Simulation summary

Calculations on Pb2BiNbO6 [Amm2] (-3% biaxial strain in the (010) plane) with HSE06@PBE yield a calculated energy band gap of 2.79 eV. With DFT-PBEsol, we obtain for GaN₆Sc₄Y [P4mm] (-1% [001] uniaxial strain) a ⟨ε⊥⟩ of 0.269 %. With DFT-PBEsol, we obtain for Mo₅Ti [P4/mmm] (under uniaxial strain of +2% in the [100] direction, other dimensions fixed) (remark: doubtful: the k-mesh, or the interpolation on it, may be too coarse) a density of states within about 0.2 eV of the Fermi energy of 0.557 states/eV per atom. Calculations on F₄NaTl [R3̄m] with DFT-PBE yield an elastic constant C33 of 88.24 GPa, an elastic constant C44 of 32.44 GPa, a Poisson's ratio (Voigt–Reuss–Hill average) of 0.325, a vL (polycrystal) of 4.061 km s⁻¹, a transverse elastic wave velocity in the polycrystal of 2.066 km s⁻¹ and a Debye temperature from elastic constants of 282.8 K.